IrMn2O4 in Imma, 46% unlike-species pairs, Imma ordering by DFT (r2SCAN) (remark: not the ground state) -> volume per atom 11.2 A^3/atom
Pd4Nb4Si3Ge in Pm by DFT (r2SCAN) -> density of states within about 0.4 eV of the Fermi energy 0.535 states/eV per atom
CrBrI2 in Amm2 by rVV10 (remark: not the ground state) -> volume per atom 33.1 A^3/atom
Ga6PAs2Sb3 in P1 by hybrid DFT (HSE06) -> theoretical VBM–CBM gap 0.36 eV
BaGe2As2 in P42mc, [001], [100] shear strain component = +4.5% by PET-OMAD-S (machine-learned potential) -> ΔE vs. the undeformed cell 4.607 meV per atom, shear component of the stress tensor 1.257 GPa
ScTaN2O in P4mm, at 10 GPa by hybrid DFT (HSE06) -> cell parameter a 3.819 Å, unit-cell parameter c 4.305 Å, density ρ 7.139 g/cm3, mean nearest-neighbour distance 1.952 Å, average distance from the Sc site to its 4 nearest neighbors 2.124 Å
Lu2Sr3O5Te in P4/mmm by SevenNet-l3i5 (machine-learned potential) -> K_0 79 GPa
CaZnSi in P63/mmc, -2.25% biaxial strain in the (0001) plane by optPBE-vdW -> theoretical VBM–CBM gap 0.00 eV